Simulation summary

The Li_{Au} defect (site 1 of 2) in AuAg2 [#189] (1 in 9) was studied in r2SCAN, where its density of states within about 0.4 eV of the Fermi energy equals 0.257 states/eV per atom.
Within PBEsol, NiPt7Cu [Imm2] is found to have a density of states within about 0.4 eV of the Fermi energy of 1.476 states/eV per atom and a ΔE_mix vs. I4/mmm Ni8Cu and I4/mmm Pt8Cu of -2.571 meV atom⁻¹.
Fe substituting for V in 1T-VS2 [P-3m1] (25% Fe) was studied in rVV10, where its density of states within about 0.4 eV of the Fermi energy equals 0.463 states/eV per atom, its degree of spin polarisation around E_F equals 23.27 %, its total spin moment per cell equals 0.957 μ_B and its maximum local spin moment equals 0.464 μ_B.
Within r2SCAN, Fe substituting for Ru in Ti3MoRu2 [P4/mmm] (1 in 8) is found to have a density of states within about 0.4 eV of the Fermi energy of 0.656 states/eV per atom.
VSn2TaTe2Se6 [Pm] was studied in r2SCAN+D3(BJ), where its density of states within about 0.4 eV of the Fermi energy equals 0.428 states/eV per atom, its degree of spin polarisation around E_F equals 29.96 %, its maximum local spin moment equals 1.651 μ_B and its ΔE_mix vs. P2/m VSn2TaSe8 and P2/m VSn2TaTe8 equals 6.335 meV atom⁻¹.
Within r2SCAN+rVV10, Co2GaGe [#225] is found to have a density of states within about 0.4 eV of the Fermi energy of 0.333 states/eV per atom, a degree of spin polarisation around E_F of 22.81 % and a maximum local spin moment of 0.803 μ_B.
Within optB88-vdW, Pt3PdNi4 [#99] is found to have a density of states within about 0.4 eV of the Fermi energy of 1.489 states/eV per atom, a degree of spin polarisation around E_F of -36.28 % and a maximum local spin moment of 0.749 μ_B.
Within r2SCAN+rVV10, HfMoSn2Se8 [C2/m] (remark: not the ground state) is found to have a density of states within about 0.4 eV of the Fermi energy of 0.372 states/eV per atom, a degree of spin polarisation around E_F of 41.16 % and a maximum local spin moment of 1.617 μ_B.
TaRh2Ni [P4/mmm] was studied in r2SCAN-L, where its density of states within about 0.4 eV of the Fermi energy equals 0.675 states/eV per atom.
Hf5MoN6 [P-62m] was studied in rev-vdW-DF2, where its density of states within about 0.4 eV of the Fermi energy equals 0.334 states/eV per atom.
The neutral N_{i} defect in NbMoPt14 [#123] (32-atom cell) was studied in HSE06, where its density of states within about 0.4 eV of the Fermi energy equals 0.556 states/eV per atom.
BaVNiAsP [#20] was studied in r2SCAN, where its density of states within about 0.4 eV of the Fermi energy equals 0.459 states/eV per atom, its degree of spin polarisation around E_F equals 42.40 %, its maximum local spin moment equals 1.470 μ_B and its ΔE_mix vs. I-4m2 BaVNiP2 and I-4m2 BaVNiAs2 equals 2.319 meV atom⁻¹.
The neutral Sc_{Al} defect in ScTaAl4 [#216] (24-atom cell) was studied in HSE06, where its density of states within about 0.4 eV of the Fermi energy equals 0.229 states/eV per atom.
The neutral Pt_{Ag} defect in MgPtPdAg [#47] (32-atom cell) was studied in HISS, where its density of states within about 0.4 eV of the Fermi energy equals 0.306 states/eV per atom.
The neutral B_{i} defect in Ta6WC7 [#2] (42-atom cell) was studied in HSE06, where its density of states within about 0.4 eV of the Fermi energy equals 0.265 states/eV per atom.
The neutral Ta_{Al} defect (next to 6 Al and 6 Ta) in ZrTa3Al2C2 [#156] (32-atom cell) was studied in mBEEF (remark: doubtful: the average over energy may be far from the value at the Fermi level itself, and can even change the other way), where its density of states within about 0.4 eV of the Fermi energy equals 0.347 states/eV per atom.
La3Zn2 [#139] was studied in HSE06, where its density of states within about 0.4 eV of the Fermi energy equals 0.752 states/eV per atom.
The neutral V_{Rh} defect in YbRh2Si2 [#139] (25-atom cell) was studied in PBEsol (remark: doubtful), where its density of states within about 0.4 eV of the Fermi energy equals 2.621 states/eV per atom.
The Si_{Sb} defect in BaRh2Sb [#166] (1 in 8) was studied in HSE06, where its density of states within about 0.4 eV of the Fermi energy equals 0.276 states/eV per atom.
The neutral Os_{Si} defect in YOs2Si2 [#139] (25-atom cell) was studied in r2SCAN, where its density of states within about 0.4 eV of the Fermi energy equals 0.535 states/eV per atom.
The Se_{Fe} defect (site 1 of 2) in 6H-BaFeO3 (1 in 6) was studied in MS1, where its density of states within about 0.4 eV of the Fermi energy equals 0.145 states/eV per atom, its degree of spin polarisation around E_F equals -11.46 %, its total spin moment per cell equals 19.94 μ_B and its maximum local spin moment equals 3.890 μ_B.
Within r2SCAN, ordered Zr0.5Ti0.5Pd3 [#194] is found to have a density of states within about 0.4 eV of the Fermi energy of 0.328 states/eV per atom and a ΔE_mix vs. P63/mmc TiPd3 and P63/mmc ZrPd3 of 10.05 meV atom⁻¹.
Within HSE06, the Bi_{Au} defect in B11 TiAu (6.25% Bi) is found to have a density of states within about 0.4 eV of the Fermi energy of 0.341 states/eV per atom.
Within PBEsol, the Cl_{B} defect in Ta3B2 [#127] (1 in 12) is found to have a density of states within about 0.4 eV of the Fermi energy of 0.260 states/eV per atom.